Calculated properties

formula	space group	method	bulk modulus K [GPa]
RbNaLi2Se2	P4mm	GGA-PBEsol	21
CsMgBeI5	P1, no. 1	GGA-PBEsol	7